Computed values

1. Ge3N4 (space group P31c): HSE06 theoretical widest gap near the Fermi level 3.419 eV, theoretical gap between filled and empty levels 3.419 eV